Crystal  Space group  Case  Method  Work function Φ [eV]
Ti-Pt compound Ti2Pt  No. 139  (100) surface plane, film 9.4 angstroms in thickness  r2SCAN  3.74